Simulation summary

C30H28S2 (P-1) / r²SCAN+rVV10 / ΔE_hull: 185 meV/atom / cohesive energy (E_coh): 5.01 eV atom⁻¹ / density ρ: 1.32 g/cm3
Nd3CuSiS7 (P63) / DFT (r2SCAN) (remark: 4f levels left out) / theoretical band gap Eg: 1.86 eV